[transition-state theory on HSE06-D3(BJ)//r2SCAN+rVV10] amorphous HfO2 with 6.7 OH per nm², reaction Ru(dmbd)(CO)3 → Ru(dmbd)(CO)2* + CO (Ru(dmbd)(CO)3 = tricarbonyl(2,3-dimethylbutadiene)ruthenium), 1.19 nm² cell, gas at 10 Pa (remark: r2SCAN+rVV10 missed its lab check on sticking probabilities; one patch of a glass that a learned potential made; other bonds change too; the saddle may be that of another motion): log10 of net reaction events per site per second at 150 °C, disregarding competing reactions = -10.1, log10 of net reaction events per site per second at 250 °C, disregarding competing reactions = -8.1, log10 of net reaction events per site per second at 350 °C, disregarding competing reactions = -7.0, log10 of net reaction events per site per second at 450 °C, disregarding competing reactions = -6.2